r2SCAN+rVV10 run on GaOCl in Cmcm finished: total magnetic moment per atom = 0.0 μ_B/atom
r2SCAN run on Ba2NiUO6 in Fm-3m finished: calculated density = 7.66 g/cm^3, crystal binding energy relative to isolated atoms = 6.07 eV/atom
r2SCAN run on LaGaSn in P3m1 finished: atomic volume = 27 Å³ per atom
r2SCAN run on TlPo2O6 in Immm finished: total magnetic moment per atom = 0.0 μ_B/atom